Computed values

We ran r2SCAN with HSE06 band edges on a vacancy on the magnesium sublattice (V_Mg) in double perovskite La2MgGeO6 (remark: further charges may be stable) and found that its (4+/2+) charge transition level above the VBM is 0.52 eV, its (4+/2+) charge transition level below the CBM is 5.47 eV, its (2+/2-) charge transition level above the VBM is 1.05 eV and its (2+/2-) charge transition level below the CBM is 4.94 eV. We ran HSE on a fluorine-for-oxygen substitution (F_O) in rhombohedral Li8TaNb7O24 (space group R3) (9b (0.02, 0.67, 0.22)) (remark: further charges may be stable) and found that its (1+/0) charge transition level above the VBM is 4.28 eV and its donor ionization energy (1+/0) is 0.85 eV.